Calculated properties

The reaction Hf-O + NH3 → Hf-NH2 + H-O of one molecule with one Hf-O bond in a-HfO2 (for one representative 2.04 Å Hf–O bond, attacked Hf coordinated by 6 O, leaving O by 3 Hf, at 103° and 140° to the breaking bond) was studied in PBE0-D3(BJ) on r2SCAN+rVV10 geometries (remark: a learned potential made the glass; the attacked bond doesn't fully break), where its theoretical transition-state band gap at Γ equals 6.46 eV and its theoretical band gap E_g of the simulation cell (Γ point, product) equals 6.33 eV. The reaction Si-N + HBr → Si-Br + H-N of one molecule with one Si-N bond in amorphous Si2N2O (at one 1.78 Å bond picked as typical, with the attacked Si bonded to 1 O and 3 N, and the leaving N to 3 Si at angles of 123° and 123° to the bond) was studied in PBE0-D3(BJ) on r2SCAN+rVV10 geometries (remark: a learned potential made the glass), where its theoretical E_g(Γ) before the molecule arrives equals 5.38 eV. The reaction Si-CH3 + H2 → Si-H + CH4 of one molecule with one Si-CH3 bond in low-k organosilicate glass (SiCOH) with a 2:3 CH3:Si ratio (Si27C18O45H54 supercell) (attack on Si bonded to 3 O and 1 C, cleaving one 1.84 Å bond to C that carries 3 H and 1 Si, at 107°, 112° and 113° to that bond, site chosen for low product energy) was studied in PBE0-D3(BJ) on r2SCAN+rVV10 geometries (remark: the glass is a bond-switching model), where its theoretical E_g(Γ) before the molecule arrives equals 7.91 eV, its theoretical HOMO–LUMO gap of the reactant-complex cell at Γ equals 7.96 eV, its theoretical transition-state band gap at Γ equals 6.33 eV and its theoretical band gap E_g of the simulation cell (Γ point, product) equals 7.95 eV. Within PBE0-D3(BJ) on r2SCAN+rVV10 geometries, the reaction Sn-O + HF → Sn-F + H-O of one molecule with one Sn-O bond in a-SnO2 (for one 1.97 Å Sn–O bond selected for low product energy, attacked Sn coordinated by 5 O, leaving O by 2 Sn, Sn–O–Sn angle 142°) (remark: a learned potential made the glass; the molecule splits at another bond first; the attacked bond doesn't fully break) is found to have a theoretical band gap E_g of the simulation cell (Γ point, product) of 3.16 eV.